Computed values

When an O atom (bonded to 1 In, 1 Ga and 2 Zn at 1.91 to 2.17 Å) in low-density amorphous InGaZnO4 (4.75 g/cm³) (pristine structure from quench run 4) is calculated with DFT (r2SCAN) (remark: such values missed their lab check; a learned potential made the glass), the ¹⁷O NMR quadrupolar coupling parameter C_Q is 3.30 MHz and the asymmetry parameter η of the electric field gradient tensor is 0.45.